hydroxylated monoclinic HfO2(001), with 7.6 bridging OH per nm², band of the antisymmetric Hf-O stretch of OH bonded to two Hf (mixed with the symmetric Hf-O stretch of OH bonded to two Hf; 2 modes per cell) at the reacting site before the step O-H* + HfCl4 → O-HfCl3* + HCl, 1.1 nm² cell by PBEsol (remark: not checked against measurements; less sure, as it couples to atoms that were held; rough, from few k-points) -> infrared intensity (per cell, summed over both in-plane directions) 370 km/mol
amorphous SiO2 terminated by -OSi(CH₃)₃ at 2.1 nm⁻² and -OH at 2.1 nm⁻², etch step (*O)3Si(OSi(CH3)3) + HF(g) → (*O)3SiF + Si(CH3)3(OH)(g) (HF replacing OSi(CH3)3), at the Si that starts bonded to O at 1.59, O at 1.61, O at 1.65 and O at 1.65 Å, whose 1.59 Å bond breaks, 1.45 nm² cell by r2SCAN+rVV10 (remark: one patch of a glass that a learned potential made; one site of one small amorphous model; the product has a lower form) -> zero-point correction to the reaction energy (from the separated reactants to the separated products) 0.02 eV
SiH3SiH2 adsorbed on Ru(10-15) precovered with 8.9 O per nm², 1.35 nm² cell by rev-vdW-DF2 (remark: this method missed its lab check on clean surfaces; the layer rearranges into a higher form than its reference, and a lower one may exist; an adsorbate has partly split; an adsorbed state may be short-lived; the search may have missed a lower arrangement of the layer) -> formation energy (against SiH4(g) and H2(g)) -2.09 eV, change in adsorption energy from the clean surface (positive if weaker) 2.01 eV